- gas-phase dissociative electron attachment e⁻ + TiCl3(Me-amd) → TiCl2(Me-amd)⁻ + Cl, Me-amd: N,N'-dimethylacetamidinato: r2SCAN-D4//ωB97X-D3(BJ) (remark: not checked against measurements) thermochemical threshold energy at 0 K 3.08 eV